NiPtMo2 (I4/mmm); r2SCAN meta-GGA; resistivity times mean free path, ρλ (in the basal plane): 8.155 10⁻¹⁶ Ω m²; resistivity times mean free path, ρλ (along c): 9.116 10⁻¹⁶ Ω m²
Pt2Ag (I4/mmm); DFT (PBEsol); resistivity times mean free path, ρλ (in the basal plane): 5.572 10⁻¹⁶ Ω m²; resistivity times mean free path, ρλ (along c): 9.315 10⁻¹⁶ Ω m²
Cd5Au (P-62m); DFT (PBEsol); resistivity times mean free path, ρλ (in the basal plane): 14.69 10⁻¹⁶ Ω m²; resistivity times mean free path, ρλ (along c): 11.80 10⁻¹⁶ Ω m²; Poisson's ratio (Hill average): 0.347; longitudinal speed of sound in a polycrystal: 3.314 km/s; transverse speed of sound in a polycrystal: 1.605 km/s; elastic Debye temperature: 199.6 K
Ir, +1.6% biaxial strain in the (111) plane; DFT (PBEsol); resistivity times mean free path, ρλ (in the basal plane): 3.676 10⁻¹⁶ Ω m²; resistivity times mean free path, ρλ (along c): 3.862 10⁻¹⁶ Ω m²; energy relative to the unstrained cell: 17.74 meV/atom; mean in-plane stress, positive in tension: 12.16 GPa